DFT results

Task: estimate the PBE result for a sheet of PbGeCTe (-1% biaxial strain in its plane).
Answer: average nearest-neighbour interatomic distance 2.279 Å, height difference Δz between the highest and lowest atoms 5.708 Å, minimum distance from Pb to its nearest neighbors 2.428 Å and maximum first-shell Pb–neighbour separation r_max 2.428 Å

Task: estimate the r²SCAN result for HgPtP [P4/nmm] (at 1.5 GPa).
Answer: average volume per atom 17.9 Å³/atom

Task: estimate the PBEsol result for zinc-blende MgS.
Answer: G_Hill 18.33 GPa, Young's modulus (Voigt–Reuss–Hill average) 49.79 GPa, energy difference ΔE vs. the rock salt (B1) structure 78.70 meV per atom, VRH Poisson's ratio 0.358 and longitudinal wave speed c_L in a polycrystal 6.319 km/s

Q: What does vdW-DF-C09 give for α-PbO2-type TiO2 (under uniaxial strain of +1% in the [001] direction, other dimensions fixed)?
A: The softest optical mode frequency at q = 0 (negative if unstable) is 148.0 cm^-1.

Task: estimate the PET-OMat-S (machine-learned potential) result for Ga2PAs [P3m1] (P3m1 chemical order, 17% hetero-pairs).
Answer: E_form -0.37 eV/atom

Task: estimate the PBE result for GaAl2H9 [P-3m1].
Answer: E_form 0.11 eV/atom

Experiment gives unstrained SrRuO3 (perovskite, Pnma) an ordered moment of 1.4 μB (for Ru, neutron diffraction).
Q: What does PBEsol give for tetragonal SrRuO3 [I4/mcm] (uniaxially strained by -0.75% along [100])?
A: The near-Fermi-level density of states (DOS, window half-width ≈ 0.2 eV) is 0.530 states/eV per atom, the electron spin polarization in an energy window around E_F is -19.88 %, the maximum local spin moment is 0.863 μB, the strain energy E_s is 0.422 meV per atom and the uniaxial stress (+ tensile, − compressive) is -1.409 GPa.

Q: What does vdW-DF2 give for Cu2SSe [P3m1] (+1.5% (0001) biaxial strain, out-of-plane dimension fixed)?
A: The calculated VBM–CBM gap is 0.00 eV.

Q: What does GFN1-xTB (tight binding) give for WMoS3Se [P3m1] (uniaxially strained by -3% along [0001]) (remark: doubtful: it relaxed to a cell whose proportions differ from the given one's by over 8%)?
A: The calculated VBM–CBM gap is 0.63 eV.

Task: estimate the r²SCAN result for TiNbC [P3m1] (-1% (0001) biaxial strain).
Answer: near-Fermi-level density of states (DOS, window half-width ≈ 0.2 eV) 0.928 states/eV per atom and ⟨v_F⟩ 2.705 10⁵ m/s

Task: estimate the PBEsol result for CdZnS2 [P3m1] (+1.5% biaxial strain in the (0001) plane).
Answer: electron band mass 0.13 mₑ

Task: estimate the PBE result for GeSi2O6 [C2] (+2.4% (001) biaxial strain).
Answer: strain energy E_s 3.049 meV per atom and mean in-plane normal stress in the tension-positive convention 1.711 GPa